## TiN (100), bare, reaction Ru(EtCp)(NC4H4) → C11H12NRu* + H* (by C-H scission, on the surface's metal atoms; Ru(EtCp)(NC4H4) = (ethylcyclopentadienyl)(pyrrolyl)ruthenium) at a full inhibitor layer of acetylacetone (enol) (bound by Hacac → C5H7O2* + ½ H2; 3.4 per nm²), 1.78 nm² cell, gas at 10 Pa
transition-state theory on optB88-vdW//r²SCAN+rVV10 results
remark: not checked against measurements; from a constrained structure, not a true saddle; with estimated vibrations
log10 γ (γ = reaction probability per collision) at 250 °C: -45.9

## amorphous HfO₂ with 6.7 OH per 100 Å² of surface, reaction O-H* + HfCl4 → O-HfCl3* + HCl at a full inhibitor layer of aniline (bound by aniline + OH* → C6H6N* + H2O; 4.2 per nm²), less one molecule per cell,, 1.19 nm² cell, gas at 10 Pa
transition-state theory on HSE06-D3(BJ)//r²SCAN+rVV10 results
remark: not checked against measurements; from a constrained structure, not a true saddle; one patch of a glass that a learned potential made; the top may be a constrained point on the way into the layer; with estimated vibrations
log10 γ (γ = reaction probability per collision) at 250 °C: -0.1

## Mo (110), bare, reaction MoO2Cl2 → MoO2Cl* + Cl* at a full inhibitor layer of (dimethylamino)dimethyl(3,3,3-trifluoropropyl)silane (bound by SiMe2(C2H4CF3)(NMe2) → SiC7H15NF3* + ½ H2; 2.0 per nm²), 1.54 nm² cell, gas at 10 Pa
transition-state theory on rev-vdW-DF2//r²SCAN+rVV10 results
remark: not checked against measurements; an upper limit; the inhibitors move aside, over an unknown barrier; with estimated vibrations
log10 γ (γ = reaction probability per collision) at 400 °C: 0.0